Crystal & Space group & Theory & Mean distance from the Sb site to its 4 nearest neighbours [Å] \\
\hline
Al6Sb5As & Pm, No. 6 & PBEsol & 2.660 \\
Ga2AlSbAs2 & Cm, No. 8 & r2SCAN & 2.632 \\
GaAl5P5Sb & Cm, No. 8 & PBE & 2.601 \\
InGa3Al3Sb7 & Cm, No. 8 & PBEsol & 2.683 \\
SbGa7PAs7 & Cm & PBE & 2.763 \\
ordered Ga0.4Al0.6Sb0.4As0.6 & Cm, No. 8 & PBE & 2.662 \\
Ga5AlSbAs5 & Pm, No. 6 & PBE & 2.630 \\
In5GaSb3As3 & Cm & PBEsol & 2.788 \\
ordered Sb0.5As2.5Ga2 & Cm, No. 8 & PBE & 2.924 \\
In2GaSbAs2 & Cm, No. 8 & PBEsol & 2.751 \\
ordered Ga0.2Al0.8Sb & Cm, No. 8 & PBEsol & 2.667 \\
ordered InSb0.625As0.375 & Pm, No. 6 & PBE & 2.857 \\
SbGa3N4 & Pm, No. 6 & PBE & 2.267 \\
SbGa2AlN4 & Pm, No. 6 & PBEsol & 2.243 \\